Simulation summary

Formula & Symmetry & Functional & Energy of formation [eV/atom] \\
\hline
TaMo & Cmmm, no. 65 & r2SCAN meta-GGA & -0.10 \\